a-In–Ga–Zn–O with cation ratio In:Ga:Zn = 1:1:4, O atom (bonded to 1 Ga and 3 Zn; 3.84 Å from the defect) at an O vacancy (charge +2; the missing O was bonded to 2 In and 2 Zn; nearest metals Zn at 2.4 Å, In at 2.4 Å, In at 2.4 Å, Zn at 2.9 Å and Zn at 3.4 Å) by HSE06 on r²SCAN geometries (remark: such values missed their lab check; a learned potential made the glass) -> quadrupole coupling C_Q of ¹⁷O -3.98 MHz